Calculated properties

With r2SCAN+rVV10, we obtain for Fe substituting for Cu (site 3 of 4) in HfZrCu6 (Pmm2) (1 in 24) a mean density of states in a window of roughly ±0.4 eV centred on EF of 0.488 states/eV per atom.